{"formula": "YRhAu2", "sg": "I4/mmm", "case": "neutral Y-on-Au antisite, 36-atom cell, from the pure elements", "xc": "N12", "remark": "doubtful: it includes the strain energy of another functional's geometry", "formation energy [eV]": -0.08}
{"formula": "HfSnO4", "sg": "P-421m", "case": "neutral O vacancy (next to 1 Hf and 2 Sn), 24-atom cell, from the pure elements", "xc": "MACE-MPA-0 (machine-learned potential)", "formation energy [eV]": 4.59}
{"formula": "SrRu2BGe2", "sg": "P4/mmm", "case": "neutral B vacancy, 24-atom cell, from the pure elements", "xc": "DFT (PBEsol)", "formation energy [eV]": -0.56}
{"formula": "V12NiSi3", "sg": "Pmmm", "case": "neutral point defect Va(Si) (site 2 of 2), 32-atom cell, μ_i = μ_i(pure element)", "xc": "DFT-LDA", "remark": "doubtful: it includes the strain energy of another functional's geometry", "formation energy [eV]": 5.11}
{"formula": "YIr4Ge6", "sg": "I-42m", "case": "neutral H interstitial, 33-atom cell, from the pure elements", "xc": "BEEF-vdW", "remark": "doubtful: it includes the strain energy of another functional's geometry", "formation energy [eV]": 1.14}
{"formula": "Ca5In", "sg": "P4/mmm", "case": "neutral point defect Vac(Ca) (site 3 of 3), calcium-rich, 24 atoms/cell", "xc": "DFT (PBEsol)", "formation energy [eV]": 1.22}
{"formula": "Mo3VS5Se3", "sg": "P3m1", "case": "neutral point defect Se(i), 36-atom cell, μ_i = μ_i(pure element)", "xc": "HSE06+D3(BJ)", "remark": "doubtful: it includes the strain energy of another functional's geometry", "formation energy [eV]": 1.35}
{"formula": "HfTi4Te10", "sg": "P-3m1", "case": "neutral point defect Ti(Te) (site 4 of 5), 45-atom cell, μ_i = μ_i(pure element)", "xc": "HSE06+D3(BJ)", "remark": "doubtful: it includes the strain energy of another functional's geometry", "formation energy [eV]": 4.32}
{"formula": "La3Pd2Ag", "sg": "R-3c", "case": "neutral point defect Ag(Pd), 24-atom cell, μ_i = μ_i(pure element)", "xc": "PET-MAD-S 1.6 (machine-learned potential)", "formation energy [eV]": 1.32}
{"formula": "WMo2SnS8", "sg": "P3m1", "case": "neutral O interstitial, 36-atom cell, from the pure elements", "xc": "rVV10", "formation energy [eV]": -0.39}
{"formula": "Sr7Pd2Ag2", "sg": "Imm2", "case": "neutral point defect Vac(Ag) (7-fold site), 33-atom cell, μ_i = μ_i(pure element)", "xc": "SOGGA", "remark": "doubtful: it includes the strain energy of another functional's geometry", "formation energy [eV]": 0.27}
{"formula": "Ta4FeP", "sg": "P4/mcc", "case": "neutral point defect Fe(Ta), 24-atom cell, μ_i = μ_i(pure element)", "xc": "vdW-DF2", "remark": "doubtful: it includes the strain energy of another functional's geometry", "formation energy [eV]": 0.25}
{"formula": "SrCa3Au4", "sg": "P4/mmm", "case": "neutral Ca vacancy (site 2 of 3), 32-atom cell, from the pure elements", "xc": "DFT (PBEsol)", "formation energy [eV]": 1.75}
{"formula": "MnFe5Co2", "sg": "I4/mmm", "case": "neutral point defect Vac(Mn), 32-atom cell, μ_i = μ_i(pure element)", "xc": "PET-OMat-S (machine-learned potential)", "formation energy [eV]": 1.45}
{"formula": "Ta3NbW4", "sg": "Pmmm", "case": "neutral point defect Vac(Ta) (site 1 of 2), 32-atom cell, μ_i = μ_i(pure element)", "xc": "PET-OMAD-S (machine-learned potential)", "formation energy [eV]": 4.84}
{"formula": "Y3PtGa3Sn2", "sg": "P31m", "case": "neutral point defect C(i), 27-atom cell, μ_i = μ_i(pure element)", "xc": "SevenNet-0 (machine-learned potential)", "formation energy [eV]": 1.38}
{"formula": "Sc5GaTe4", "sg": "I4/m", "case": "neutral point defect Vac(Sc) (next to 1 Ga and 5 Te), 30-atom cell, μ_i = μ_i(pure element)", "xc": "PET-OMAD-S (machine-learned potential)", "formation energy [eV]": 1.84}
{"formula": "Sr2CrTaO6", "sg": "I4/m", "case": "neutral point defect Vac(O) (6-fold site), 30-atom cell, μ_i = μ_i(pure element)", "xc": "DFT (PBEsol)", "remark": "not the ground state", "formation energy [eV]": 5.80}
{"formula": "AgAl", "sg": "I4mm", "case": "neutral point defect Vac(Ag) (site 4 of 4), aluminum-rich, 24 atoms/cell", "xc": "HSE06 hybrid DFT", "remark": "doubtful: it includes the strain energy of another functional's geometry", "formation energy [eV]": 0.65}
{"formula": "Mg4AuCu", "sg": "I422", "case": "neutral point defect Au(Mg), 48-atom cell, μ_i = μ_i(pure element)", "xc": "DFT (PBEsol)", "formation energy [eV]": -0.25}
{"formula": "Si", "sg": "Ia-3", "case": "neutral H interstitial, 32-atom cell, from the pure elements", "xc": "r2SCAN meta-GGA", "remark": "doubtful: it includes the strain energy of another functional's geometry", "formation energy [eV]": 0.82}
{"formula": "ScBi3Sb2Te9", "sg": "P3m1", "case": "neutral point defect Cu(i), 45-atom cell, μ_i = μ_i(pure element)", "xc": "vdW-DF-C09", "remark": "doubtful: it includes the strain energy of another functional's geometry", "formation energy [eV]": 1.00}
{"formula": "TiPd5Sb", "sg": "P4/mmm", "case": "neutral point defect Vac(Ti), 28-atom cell, μ_i = μ_i(pure element)", "xc": "DFT (PBEsol)", "formation energy [eV]": 2.65}
{"formula": "SrPdPO5", "sg": "C2/c", "case": "neutral point defect Vac(O) (site 3 of 3), 32-atom cell, μ_i = μ_i(pure element)", "xc": "HSE06 hybrid DFT", "remark": "doubtful: it includes the strain energy of another functional's geometry", "formation energy [eV]": 3.65}
{"formula": "Mn2PdAu3", "sg": "Cmmm", "case": "neutral Au vacancy (next to 4 Au, 6 Mn and 2 Pd), 36-atom cell, from the pure elements", "xc": "r²SCAN+rVV10", "remark": "doubtful: it includes the strain energy of another functional's geometry", "formation energy [eV]": 1.48}
{"formula": "Ir2Al3", "sg": "P-3m1", "case": "neutral point defect Al(i), aluminum-rich, 45 atoms/cell", "xc": "r2SCAN meta-GGA", "remark": "doubtful", "formation energy [eV]": -1.12}
{"formula": "Ba2La2NiTe2O12", "sg": "R-3", "case": "neutral Ni interstitial, 38-atom cell, from the pure elements", "xc": "DFT (PBEsol)", "formation energy [eV]": 3.11}
{"formula": "Al5P3Sb2", "sg": "Imm2", "case": "neutral point defect Vac(P) (site 1 of 2), 50-atom cell, μ_i = μ_i(pure element)", "xc": "AM05", "remark": "doubtful: it includes the strain energy of another functional's geometry", "formation energy [eV]": 3.39}
{"formula": "Ga2Al3N5", "sg": "R3m", "case": "neutral N interstitial, 40-atom cell, from the pure elements", "xc": "HSE06 hybrid DFT", "remark": "doubtful: it includes the strain energy of another functional's geometry", "formation energy [eV]": 4.88}
{"formula": "Mg2Zn2S3Te", "sg": "P3m1", "case": "neutral point defect F(i), 32-atom cell, μ_i = μ_i(pure element)", "xc": "MS-B86bl", "remark": "doubtful: it includes the strain energy of another functional's geometry", "formation energy [eV]": -3.41}
{"formula": "NiAs-type magnesium selenide", "sg": "P6_3/mmc", "case": "neutral point defect Vac(Mg), selenium-rich, 36 atoms/cell", "xc": "DFT (PBEsol)", "formation energy [eV]": 1.73}
{"formula": "Zn8SSe4Te3", "sg": "Pm", "case": "neutral point defect Vac(Zn) (site 6 of 8), 32-atom cell, μ_i = μ_i(pure element)", "xc": "DFT-LDA", "remark": "doubtful", "formation energy [eV]": 2.70}